Computed values

According to MACE-MPA-0 (machine-learned potential), a neutral lithium interstitial defect (Li_i) in beta-N4Sn3 in P63/m (28-atom cell, N-rich growth conditions) has a formation energy of -1.0 eV.
At the DFT-PBEsol level, a neutral hydrogen interstitial defect (H_i) in Al2GaInSb4 in Pmm2 (32-atom simulation cell, with respect to the elemental phases) shows a formation energy of 1.3 eV.
According to MACE-MPA-0 (machine-learned potential), a neutral S-on-Te antisite in a sheet of HfZrS3Te (36-atom cell, from the pure elements) has a formation energy of -0.9 eV.
At the DFT-PBEsol level, a neutral vacancy on the silicon sublattice (V_Si) (next to 5 Si, 2 Ta and 3 W) in Si8TaW3 in Fmmm (24-atom simulation cell, with respect to the elemental phases) (remark: doubtful: it includes the strain energy of another functional's geometry) shows a formation energy of 3.2 eV.